Computed values

- Pt2FeGa in P21: r2SCAN theoretical density 14.61 g/cm3, energy relative to competing phases 82 meV/atom, energy of cohesion 5.16 eV atom⁻¹, total density of states (TDOS) at EF 0.18 per eV per atom
- TlLaSi2O6 in C2/c: r2SCAN theoretical density 5.60 g/cm3, energy of cohesion 6.13 eV atom⁻¹
- H6SiC2P2O6 in R-3: r2SCAN+rVV10 sliding energy barrier 1.00 meV/Å^2, barrier height for layer gliding (at the higher-barrier gap where there are two) 1.00 meV/Å^2
- NaMgSCl in Pnma: SCAN theoretical density 2.16 g/cm3
- Ga4GeSb2Te in I-42m: r2SCAN+rVV10 elastic shear modulus 34 GPa, elastic modulus (E) 85 GPa
- Li2Pt4GeSi in P4/mmm, (112) face: RPBE energy of oxygen adsorption with the revised Perdew–Burke–Ernzerhof (RPBE) functional -0.04 eV, *CO adsorption energy ΔE from RPBE -1.00 eV, RPBE adsorption energy of O relative to that of CO 0.96 eV
- CaMnSiO5 in C2/c: PBE0 maximum local magnetic moment 2.46 Bohr magnetons, net magnetization 0.00 T, energy change from FM to the most stable non-FM ordering -30 meV per magnetic atom
- Tc8NiPd in Amm2: r2SCAN theoretical density 11.36 g/cm3, energy relative to competing phases 37 meV/atom, energy of cohesion 5.93 eV atom⁻¹, total density of states (TDOS) at EF 0.71 per eV per atom